Calculated properties

GGA-PBEsol gives the (110) surface plane of tetragonal Y2IrIn (P4/mmm) (9.7 Å thick film) a calculated band gap of 0.00 eV.
LDA predicts that monoclinic Pt2Pd2Sn (C2/m) has a density of states within about 0.2 eV of the Fermi level of 0.623 states/eV per atom.
r²SCAN gives the (11-20) surface plane of hexagonal CsLuTe2 (P63/mmc) (11.0 Å thick film) an electron affinity of 2.40 eV.
PET-OMAD-S (machine-learned potential) gives P substituting for C (next to 6 Zr) in HfZr3C2 (P-3m1) (1 in 12) a substitution energy of -0.34 eV.
LAK gives monoclinic BiAs5Sb2Se4Te8 (Pm) (remark: doubtful: it includes the strain energy of another functional's geometry) an energy of mixing from Bi3SbSe2Te4 and As3SbSe2Te4 in the R3m structure of -0.285 meV/atom.
GGA-PBEsol gives a (100) film of KAuBr3 (about 11 Å thick (on the ordered crystal's own axes)) an ionization energy of 5.38 eV.
GGA-PBEsol predicts that the (100) surface plane of orthorhombic MgHf2In3 (Cmmm) (4.2 Å thick film) has a density of states within about 0.2 eV of the Fermi level of 1.015 states/eV per atom.
GGA-PBEsol predicts that the (110) surface plane of cubic NbW3 (Fm-3m) (6.7 Å thick film) has a density of states within about 0.2 eV of the Fermi level of 1.044 states/eV per atom.